Computed values

At the LDA level, the (001) Ni3Sn2Sb2 surface (C2/m, no. 12) (5.0 Å thick) shows a surface energy σ of 0.64 J m-2.

At the PBEsol level, the (10-10) ordered In0.5Al0.5As surface (P-3m1, no. 164) (10.0 Å thick) shows a surface energy σ of 0.68 J m-2.

According to PBE, the (11-20) ordered NaTa0.5Nb0.5O3 surface (R-3, no. 148) (5.5 Å thick) has an ionization potential (IP) of 5.95 eV.

At the rev-vdW-DF2 level, the (100) CsCNS surface (Pnma, no. 62) (4.0 Å thick) shows an ionization potential (IP) of 5.67 eV.

According to PBE, the (111) surface of Ru (Fm-3m) (4.4 Å film) has an average DOS within approximately ±0.2 eV of the Fermi level of 1.450 states/eV per atom.

According to PBE, a neutral copper interstitial (Cu_i) in Si13C3 (Pm, no. 6) (simulation box of 32 atoms) has a maximum host-atom displacement Δr_max of 0.591 Å.

At the PET-MAD-S 1.6 (machine-learned potential) level, ordered TaW0.5Mo1.5 (Amm2, no. 38) shows a softest optical mode frequency at q = 0 (negative if unstable) of 101.9 1/cm.

At the optB88-vdW level, the (0001) corundum-type rhodium(III) oxide surface (6.9 Å thick) shows an ionization potential (IP) of 5.17 eV.

At the PBE level, the (101) surface of Ta2Si (I4/mcm) (3.9 Å film) shows a work function φ of 4.16 eV.

According to PBEsol, the (10-10) Ti3CN2 surface (P-3m1, no. 164) (10.4 Å thick) has a surface energy σ of 3.36 J m-2.

According to PBEsol, a cadmium substitutional on aluminum (CdAl) in ordered Cr2Ga0.5Al0.5C (P-6m2, no. 187) (site fraction 1/4) has a cell parameter a of 2.831 Å, a c-axis length of 12.58 Å, a doped-site bond distance d_avg, averaged over the 12 nearest neighbours of 2.776 Å and a volume change per atom of 1.461 %.

At the r²SCAN level, Au3Ag (C2/m, no. 12) shows an average DOS within approximately ±0.4 eV of the Fermi level of 0.266 states/eV per atom.